Computed values

1. α-quartz silica, hydrogen-zirconium pair (H(i)–Zr(Si)), charge 0, spin 1/2, about C1 symmetry, nucleus: O with 2 Si at 1.61 to 1.62 Å, 3.47 Å from the atom with the most spin: r²SCAN on HSE06 geometries (remark: this charge is never the stable one) nuclear quadrupole coupling constant of ¹⁷O -5.21 MHz, atomic spin population (Voronoi partitioning) 0.046 electrons
2. monoclinic hafnium oxide, interstitial iron (Fe(i)), charge +2, spin 2, about Ci symmetry, nucleus: O with 4 Hf at 2.17 to 2.28 Å, 2.57 Å from the atom with the most spin, mean of 2 alike: DFT-HSE06 (remark: the sign means little, as η is near 1) nuclear quadrupole coupling constant of ¹⁷O 1.41 MHz, η_EFG 0.96